Simulation summary

Calculations on Au on Mg's site in MgZnO2 (space group Pmc21) (an ordered alloy) with r2SCAN meta-GGA (remark: this charge state isn't settled) yield a Bader charge of the Au atom in charge state +1 of 0.92 e.